{"compound": "Ba2CaBiO6", "space_group": "R-3", "method": "PBEsol", "near-Fermi-level density of states (DOS, window half-width ≈ 0.4 eV) [states/eV per atom]": 0.824}
{"compound": "Ni2InBi", "space_group": "P-6m2", "system": "Ge substituting for Bi (site 1 of 2), 1 in 9", "method": "LDA", "near-Fermi-level density of states (DOS, window half-width ≈ 0.4 eV) [states/eV per atom]": 0.655}